FeNiB2(010) in Amm2 (5.7 Å film) was studied in RPBE (remark: doubtful: it includes the strain energy of another functional's geometry), where its surface energy γ equals 2.83 J/m2. Within GGA-PBEsol, ordered WGe0.5Si1.5(010) in Amm2 (4.6 Å film) is found to have a work function Φ of 4.67 eV. B19 Mg0.5Cd0.5(110) (8.2 Å film) was studied in GGA-PBEsol (remark: doubtful: it includes the strain energy of another functional's geometry), where its surface energy γ equals 0.66 J/m2. Within DFT-LDA, Ba2PCl(11-20) in R-3m (6.8 Å film) is found to have a surface energy γ of 0.76 J/m2. RbAlHf2S5O in Amm2 was studied in DFT-LDA (remark: doubtful), where its electron effective mass equals 0.55 m0. ordered Si1.5Ge0.5C in P21 was studied in GGA-PBE, where its N(E) within ~0.4 eV of EF equals 0.117 states/eV per atom. Within GGA-PBEsol, a neutral vacancy on the niobium sublattice (v(Nb)) (site 2 of 2) in Nb2WVO8 in Cmm2 (24-atom cell) (remark: not the ground state) is found to have a N(E) within ~0.4 eV of EF of 0.254 states/eV per atom, an electron spin polarization in an energy window around EF of 56.25 %, a total spin moment per cell of 2.956 μ_B and a highest spin moment of any atom of 1.069 μ_B. Within r²SCAN, a phosphorus atom occupying a tellurium lattice site (P(Te)) (next to 1 Cu and 3 Ga) in copper gallium telluride in R3m (25% P) is found to have a N(E) within ~0.4 eV of EF of 0.257 states/eV per atom.